Simulation summary

With HSE, we obtain for the C_N substitutional defect near the Si3N4/GaN interface, polar-face model (1.4 Å deep in GaN, interface 1, Ga-face (0001) GaN/Si3N4) (remark: one site in one model; this method missed its lab check) a +1/0 trap level above the GaN valence band edge of 0.34 eV and a 0/-1 trap level above the GaN valence band edge of 1.02 eV.